Simulation summary

We ran r2SCAN+rVV10, from the optical spectrum on CF₂HfTi (P3m1) and found that its plasma energy of the free electrons is 3.78 eV.

We ran r2SCAN+rVV10 on C₄O₇Zr₂ (Cmmm) and found that its net magnetic moment is 0.00 μB/atom.

When BaBi₂KO₆ (Fm-3m) is calculated with r²SCAN, the mean ε2 of the transitions between bands from 800 to 2500 nm is 0.0, the mean absorption of a small sphere in water from 700 to 1350 nm is 36.2 μm² per μm³ and the mean absorption of a small sphere in water from 400 to 700 nm is 9.6 μm² per μm³.

When TlSmSe2 (R-3m) (carriers: both) is calculated with PBEsol, with HSE06's band energies, the electrons' density-of-states mass on HSE06's bands is 2.49 mₑ, the hole mobility from full matrix elements, along the best axis is 160 cm²/(V s), the hole mobility in the basal plane, where the crystal is tetragonal, trigonal or hexagonal is 110 cm²/(V s), the hole mobility along c, where the crystal is tetragonal, trigonal or hexagonal is 160 cm²/(V s), the weighted hole mobility, the mobility times the density-of-states mass to the power 3/2 is 17 cm²/(V s) and the momentum relaxation time of holes is 19 fs.

When ZnSnPo2 (P3m1) is calculated with r2SCAN+rVV10, the net magnetic moment is 0.00 μB/atom.

We ran r²SCAN on Zr5Rh3S (P63/mcm) and found that its net magnetic moment is 0.00 μB/atom.

We ran r²SCAN on F₆K₂Sn (P31c) and found that its formation energy is -2.97 eV/atom.

When CInNb₂S₂ (P-3m1) is calculated with r2SCAN+rVV10, the formation energy is -0.89 eV/atom.